Calculated properties

1. SiC2N6H12F6 (C2/m): r2SCAN+SOC spin splitting of the valence band 0.00 meV, valence-band spin-splitting constant 0.00 eV Å, magnitude of the conduction-band spin splitting 0.00 meV, k-linear conduction-band spin-splitting coefficient 0.00 eV Å
2. Cs$_2$TlTiCl$_6$ (P$\bar{1}$, No. 2): DFT-HSE06 calculated E$_g$^dir 2.73 eV, calculated SOC-corrected band gap 2.65 eV
3. SrCe2O4 (Pnma): r2SCAN+U formation enthalpy -3.56 eV/atom
4. Zr$_6$MoCo$_5$ (Cmmm, No. 65): DFT-r2SCAN average QTAIM atomic volume of Zr 14.5 Å³, average QTAIM atomic volume of Mo 22.1 Å³, average QTAIM atomic volume of Co 18.6 Å³